Computed values

tetragonal CaIn2Sb (P4/mmm, tetragonal) by r²SCAN+rVV10 => number of 5s electrons per indium atom in filled states 1.4, EF-referenced center of mass of the occupied In 5s partial DOS -4.94 eV, number of 5p electrons per indium atom in filled states 2.0, EF-referenced center of mass of the occupied In 5p partial DOS -3.37 eV, number of 5s electrons per antimony atom in filled states 1.7, EF-referenced center of mass of the occupied Sb 5s partial DOS -9.19 eV
hexagonal TbPtIn (P-62m, hexagonal) by DFT (r2SCAN) => number of 5p electrons per indium atom in filled states 2.2, EF-referenced center of mass of the occupied In 5p partial DOS -2.74 eV
orthorhombic LaY4P5 (Immm, orthorhombic) by DFT (r2SCAN) => number of 5d electrons per lanthanum atom in filled states 2.0, number of 4f electrons per lanthanum atom in filled states 0.2, EF-referenced center of mass of the occupied La 4f partial DOS -1.46 eV, number of 4d electrons per yttrium atom in filled states 1.9, number of 3p electrons per phosphorus atom in filled states 4.0, EF-referenced center of mass of the occupied P 3p partial DOS -2.03 eV
Li2BaAl2Ge2 (R-3m) by DFT (r2SCAN) => number of 5p electrons per barium atom in filled states 5.9, EF-referenced center of mass of the occupied Ba 5p partial DOS -14.13 eV, number of 3p electrons per aluminum atom in filled states 2.4, EF-referenced center of mass of the occupied Al 3p partial DOS -3.86 eV, number of 4s electrons per germanium atom in filled states 1.4, EF-referenced center of mass of the occupied Ge 4s partial DOS -8.82 eV
HgIn4Se3 (Pmn21) by r²SCAN+rVV10 => number of 5d electrons per mercury atom in filled states 9.9, EF-referenced center of mass of the occupied Hg 5d partial DOS -7.53 eV, number of 5s electrons per indium atom in filled states 1.5, EF-referenced center of mass of the occupied In 5s partial DOS -4.70 eV, number of 5p electrons per indium atom in filled states 1.5, number of 4p electrons per selenium atom in filled states 4.5
orthorhombic BaDy2CoO5 (Immm, orthorhombic) by r²SCAN+U => number of 5p electrons per barium atom in filled states 5.9, VBM-referenced center of mass of the occupied Ba 5p partial DOS -12.29 eV, number of 5d electrons per dysprosium atom in filled states 1.3, VBM-referenced center of mass of the occupied Dy 5d partial DOS -3.38 eV, number of 3d electrons per cobalt atom in filled states 7.2, VBM-referenced center of mass of the occupied Co 3d partial DOS -2.88 eV
Tl2PbNpF8 (I-4m2) by r²SCAN+U => number of 6p electrons per lead atom in filled states 0.6, VBM-referenced center of mass of the occupied Pb 6p partial DOS -4.27 eV, number of 6d electrons per neptunium atom in filled states 1.1, VBM-referenced center of mass of the occupied Np 6d partial DOS -4.60 eV, number of 5f electrons per neptunium atom in filled states 3.6, VBM-referenced center of mass of the occupied Np 5f partial DOS -1.00 eV
triclinic C20H12FeN8Pt (P-1, triclinic) by r²SCAN+rVV10 => number of 2p electrons per nitrogen atom in filled states 3.4, VBM-referenced center of mass of the occupied N 2p partial DOS -4.89 eV, number of 1s electrons per hydrogen atom in filled states 0.7, VBM-referenced center of mass of the occupied H 1s partial DOS -6.87 eV
Hf2NiAu3Al2 (P3m1) by DFT (r2SCAN) => number of 5d electrons per hafnium atom in filled states 3.1, EF-referenced center of mass of the occupied Hf 5d partial DOS -3.04 eV, number of 3d electrons per nickel atom in filled states 8.9, EF-referenced center of mass of the occupied Ni 3d partial DOS -2.17 eV, number of 5d electrons per gold atom in filled states 9.5, EF-referenced center of mass of the occupied Au 5d partial DOS -6.04 eV
tetragonal Cs2TeCl4F2 (I4/mmm, tetragonal) by r²SCAN+rVV10 => number of 5p electrons per cesium atom in filled states 6.0, VBM-referenced center of mass of the occupied Cs 5p partial DOS -7.00 eV, number of 5s electrons per tellurium atom in filled states 1.9, VBM-referenced center of mass of the occupied Te 5s partial DOS -9.63 eV, number of 5p electrons per tellurium atom in filled states 1.8, VBM-referenced center of mass of the occupied Te 5p partial DOS -5.36 eV
tetragonal Mg2Co5GeB2 (P4/mbm, tetragonal) by DFT (r2SCAN) => number of 3d electrons per cobalt atom in filled states 8.0, EF-referenced center of mass of the occupied Co 3d partial DOS -1.89 eV, number of 4s electrons per germanium atom in filled states 1.4, EF-referenced center of mass of the occupied Ge 4s partial DOS -9.82 eV, number of 4p electrons per germanium atom in filled states 3.2, EF-referenced center of mass of the occupied Ge 4p partial DOS -4.42 eV
tetragonal CePaN2Se (I4mm, tetragonal) by DFT (r2SCAN) => number of 5d electrons per cerium atom in filled states 1.5, EF-referenced center of mass of the occupied Ce 5d partial DOS -4.03 eV, number of 4f electrons per cerium atom in filled states 1.1, EF-referenced center of mass of the occupied Ce 4f partial DOS -0.89 eV, number of 6d electrons per protactinium atom in filled states 1.9, EF-referenced center of mass of the occupied Pa 6d partial DOS -4.46 eV
YbPdZn (Pnma) by DFT (r2SCAN) => number of 3d electrons per zinc atom in filled states 10, EF-referenced center of mass of the occupied Zn 3d partial DOS -7.39 eV
monoclinic Al2Se3 (Cc, monoclinic) by DFT (r2SCAN) => number of 3p electrons per aluminum atom in filled states 1.6, number of 4p electrons per selenium atom in filled states 4.6, VBM-referenced center of mass of the occupied Se 4p partial DOS -2.74 eV
DyCoIn5 (P4/mmm) by DFT (r2SCAN) => number of 5d electrons per dysprosium atom in filled states 2.5, EF-referenced center of mass of the occupied Dy 5d partial DOS -2.50 eV, number of 3d electrons per cobalt atom in filled states 8.0, EF-referenced center of mass of the occupied Co 3d partial DOS -1.36 eV, number of 5s electrons per indium atom in filled states 1.1, EF-referenced center of mass of the occupied In 5s partial DOS -5.90 eV
orthorhombic CsNaAg2I4 (I222, orthorhombic) by r²SCAN+rVV10 => number of 5p electrons per cesium atom in filled states 6.0, VBM-referenced center of mass of the occupied Cs 5p partial DOS -7.64 eV, number of 4d electrons per silver atom in filled states 9.9, VBM-referenced center of mass of the occupied Ag 4d partial DOS -3.15 eV, number of 5p electrons per iodine atom in filled states 5.6, VBM-referenced center of mass of the occupied I 5p partial DOS -1.76 eV